DFT results

Compound; Space group; Case; Functional; Remark; Result
Hf3GeCN; P-3m1; Si substituting for Ge, 1 in 6; DFT-r2SCAN; -; ΔE_sub 0.10 eV
ordered Hf₀.₇₅Ti₀.₂₅O₂; No. 6; P incorporated on the O sublattice (site 4 of 8), 1 in 32; GW (G0W0@r2SCAN); doubtful; theoretical width of the largest electronic gap close to E_F 1.410 eV
ordered GaTe₀.₃₇₅Se₀.₆₂₅; -; free-standing 2D crystal; revTPSS; doubtful; ionisation energy 5.61 eV
Pd₃Cu₅; No. 65; neutral Cu vacancy defect (site 3 of 3), 32-atom cell, Pd-rich; SevenNet-l3i5 (machine-learned potential); -; defect formation energy 0.85 eV
La₂YMn₄Sn₄; No. 71; -; PBEsol+DMFT; not the ground state; "largest long-lived d-shell local moment in the paramagnetic state 3.696 Bohr magnetons; max. d-shell μ_inst 3.802 Bohr magnetons"
Ti₃InN(100); No. 12; 17.7 Å film; DFT-PBEsol; -; theoretical band gap 0.00 eV
SrRh2As2; I4/mmm; (101) surface, 11.4 Å film; DFT-HSE06; doubtful: it includes the strain energy of another functional's geometry; surface formation energy 0.78 J/m^2
Y₃Te₂S₂; No. 2; neutral Y vacancy defect (next to 3 S and 3 Te), 35-atom cell; DFT-PBEsol; doubtful: it relaxed to a cell whose proportions differ from the given one's by over 8%; density of states within about 0.4 eV of the Fermi energy 0.195 states/eV per atom
Fe₂Ni₇; No. 162; -; DFT-PBEsol; -; lowest ω_opt(Γ) (< 0 if imaginary) 128.5 cm-1
Ta₇Mo; No. 123; W incorporated on the Mo sublattice, 1 in 4; DFT-PBEsol; -; ΔE_sub 0.12 eV
KNaSmNbO₅; No. 129; -; MACE-MPA-0 (machine-learned potential); -; average volume per atom 15.6 A^3/atom
Cs₆Fe₂O₅; No. 8; Ba incorporated on the Cs sublattice (18-fold site), 1 in 12; TASK; -; "total magnetic moment per cell 1 Bohr magnetons; maximum local spin moment 3.631 Bohr magnetons"